First-principles data

compound; space group; functional; bulk N(E_F) [states/(eV atom)]
nickel (Ni); Fm-3m; r²SCAN on rescaled PBEsol geometries; 1.20